bare α-Al2O3(0001), band of the symmetric N-C stretch of CH3 bonded to N (the lower in wavenumber of 2 such; one mode per cell) at the reacting site after the step SiMe2(NMe2)2 → SiMe2(NMe2)* + NMe2*, 1.4 nm² cell / PBEsol (remark: not checked against measurements; other bonds also changed, which the equation doesn't show; the product may have lower forms; rough, from few k-points) / infrared intensity (per cell, summed over both in-plane directions): 7.0 km/mol
(0001)-oriented hexagonal La₂O₃ with a hydroxylated surface (OH coverage: 10.0 nm⁻²), band of the O-H stretch of hydrogen-bonded OH bonded to two La and Mo (one mode per cell) at the reacting site after the step O-H* + MoO2Cl2 → O-MoO2Cl* + HCl, simulation cell of 1.2 nm² / PBEsol (remark: not checked against measurements; one of several forms of this termination; the product may have lower forms) / infrared intensity (per cell, field normal to the surface): 1.2 km/mol
bare Al(111), band of the symmetric C-H stretch of CH3 bonded to N (one mode per cell) at the reacting site after the step SiMe3(NMe2) → SiMe3* + NMe2*, 1.1 nm² cell / r2SCAN+rVV10 (remark: not checked against measurements; the product may have lower forms) / infrared intensity (per cell, field normal to the surface): 0.0 km/mol
NH₂/H-terminated AlN(101̄0) (one NH₂ on each surface Al, one H on each surface N), band of the Hf-N stretch of N bonded to two C and Hf (mixed with the rock of CH3 bonded to N; rock of CH3 bonded to C; one mode per cell) at the reacting site after the step N-H* + Hf(NEtMe)4 → N-Hf(NEtMe)3* + HNEtMe, simulation cell of 0.9 nm² / PBEsol (remark: not checked against measurements; the product may have lower forms) / infrared intensity (per cell, field normal to the surface): 4.5 km/mol
amorphous InGaZnO4 with 6.9 OH per nm², band of the bend of OH bonded to Ga and In (the higher in wavenumber of 2 such; one mode per cell) at the reacting site before the step O-AlCl2* + H2O → O-AlCl(OH)* + HCl (earlier: AlCl3 monomer binds at O-H and loses Cl as HCl), 1.2 nm² cell / PBEsol (remark: not checked against measurements; one small patch, and a learned potential made the glass; rough, from few k-points) / infrared intensity (per cell, summed over both in-plane directions): 100 km/mol
hydroxyl-covered monoclinic ZrO₂(001) with 7.5 bridged OH groups per nm², band of the bend of OH bonded to two Zr (the 4th highest in wavenumber of 4 such; one mode per cell) at the reacting site after the step O-H* + MoO2Cl2 → O-MoO2Cl* + HCl, simulation cell of 1.1 nm² / PBEsol (remark: not checked against measurements; the product may have lower forms; less sure, as it couples to atoms that were held; rough, from few k-points) / infrared intensity (per cell, summed over both in-plane directions): 270 km/mol
bare (110) facet of GaAs, band of the Mo-Cl stretch of Cl bonded to Mo (one mode per cell) at the reacting site after the step MoO2Cl2 → MoO2Cl* + Cl*, simulation cell of 1.4 nm² / PBEsol (remark: not checked against measurements; the product may have lower forms; rough, from few k-points) / infrared intensity (per cell, summed over both in-plane directions): 1.2 km/mol
clean Mo(110), band of the C-C stretch of CH bonded to two C and two Mo (mixed with the bend of CH bonded to two C and three Mo; bend of CH bonded to two C and two Mo; one mode per cell) at the reacting site after the step Pt(MeCp)Me3 → Pt(MeCp)Me2* + Me*, simulation cell of 1.1 nm² / rev-vdW-DF2 (remark: not checked against measurements; other bonds also changed, which the equation doesn't show; the product may have lower forms) / infrared intensity (per cell, field normal to the surface): 0.2 km/mol
bare monoclinic WO3(001), band of the antisymmetric Hf-Cl stretch of Cl bonded to Hf (one mode per cell) at the reacting site after the step HfCl4 → HfCl3* + Cl*, 1.1 nm² cell / PBEsol (remark: not checked against measurements; the product may have lower forms; rough, from few k-points) / infrared intensity (per cell, summed over both in-plane directions): 150 km/mol
zincblende ZnS(110) surface with one H₂S adsorbed per surface Zn atom and 1/3 of the molecules dissociated to SH + H, band of the S-H stretch of weakly hydrogen-bonded SH2 bonded to Zn (the higher in wavenumber of 2 such; one mode per cell) at the reacting site after the step S-H* + MoO2Cl2 → S-MoO2Cl* + HCl, simulation cell of 1.2 nm² / PBEsol (remark: not checked against measurements; the product may have lower forms; rough, from few k-points) / infrared intensity (per cell, summed over both in-plane directions): 670 km/mol
otherwise H-terminated Si(110), band of the bend of SiH bonded to three Si (8 modes per cell) beside the reacting site before the step SiCl4(g) → SiCl3* + Cl* (at two bonded surface atoms (bare Si and bare Si)), simulation cell of 1.3 nm² / PBEsol (remark: not checked against measurements) / infrared intensity (per cell, field normal to the surface): 3.3 km/mol
hydroxylated α-cristobalite SiO₂(101) (single silanols, 4.9 OH/nm²), band of the Hf-O stretch of O bonded to Hf and Si (mixed with the Si-O stretch of O bonded to Hf and Si; one mode per cell) at the reacting site after the step Hf-O-H* + SiMe3(NMe2) → Hf-O-SiMe3* + HNMe2 (earlier: HfCl4 binds at O-H and loses Cl as HCl, then H2O replaces the grafted group's Cl with OH, releasing HCl (three times)), simulation cell of 1.6 nm² / PBEsol (remark: not checked against measurements; another conformer than in r2SCAN+rVV10; a dipole slope is far from the other methods'; the product may have lower forms) / infrared intensity (per cell, field normal to the surface): 25 km/mol